transition state of the gas-phase oxidative addition IrCp(CO) + HBr → IrHCpBr(CO), triplet path by ωB97X-D3(BJ) → magnitude of the imaginary vibrational frequency 20 1/cm, overall charge on the first reactant's atoms by Hirshfeld (stockholder) partitioning 0.23 e, Nα − Nβ on the first reactant fragment 1.39
shorted metal-ferroelectric-metal structure of Pca2_1 Hf0.5Zr0.5O2(001) with Ti-terminated TiN(111) as top and bottom electrodes, 8 cation planes thick, ordered alloy, rock-salt TiN strained to fit the film, abrupt single-domain model, polarization counted from cubic fluorite, with 1/2 O removed for each outermost cation at its top interface, at the top electrode by TASK on r²SCAN+rVV10 geometries (remark: the same calculation in r2SCAN+rVV10 missed its lab check; includes any change in the interface's bonding) → ΔΦB for electrons (P away from electrode − P toward electrode) 0.72 eV
bare (-111) surface of monoclinic ZrO2, F atom (in CF; bonded to C) of reacted CF2 (split into CF (on O and Zr) and F (on Zr)), coverage 0.75 per nm² by r²SCAN on r²SCAN+rVV10 geometries (remark: other products may be lower) → Bader charge on F in the ground state -0.66 e, F Bader charge (core-hole state, incl. hole charge) 0.05 e, number of electrons gained by the adsorbate on core-hole formation from Bader analysis, which overestimates the charge transfer 0.36
a-In–Ga–Zn–O with cation ratio In:Ga:Zn = 3:1:1, In atom (neighbours O at 2.14, 2.17, 2.25, 2.25 and 2.28 Å; H at 1.84 Å; nearest metal Ga at 3.02 Å; 1.84 Å from the defect) at an O vacancy holding two H (charge +2; as one H on metal and a hydroxyl; the missing O was bonded to 4 In; nearest metals In at 2.1 Å, In at 2.5 Å, In at 2.6 Å, In at 3.1 Å and In at 3.7 Å) by LAK on r²SCAN geometries (remark: such values missed their lab check, which had only other elements; a learned potential made the glass) → ¹¹⁵In C_Q -189 MHz, asymmetry parameter η of the electric field gradient tensor 0.36